DFT results

Q: What does r²SCAN give for cubic iridium [Fm-3m] (pulled along [100] under a steady isostatic pressure of 4 GPa, otherwise free to deform, stress and strain zeroed after pressurization) (remark: past the first instability in r2SCAN)?
A: The shortest Ir-Ir distance (among the unstrained crystal's neighbours, at the highest stress) is 2.57 Å and the longest Ir-Ir distance (among the unstrained crystal's neighbours, at the highest stress) is 3.00 Å.

Task: estimate the r2SCAN+rVV10 result for one triplet O2 molecule in amorphous-phase SiO<sub>2</sub> (diffusion bottleneck in a single cell, Si9O9 ring, centred 2.25 Å from the closest atom of the pristine glass, closest O···O contact 2.56 Å) (remark: not checked against measurements; a learned potential made the glass; the search can miss sites where the gas takes an electron or reacts).
Answer: barrier to permeation (highest point of the easiest path through the glass, relative to the free gas) 0.57 eV, barrier to diffusion (highest point of the easiest path through the glass, relative to the lowest site) 0.87 eV and zero-point correction to the barrier to permeation 0.05 eV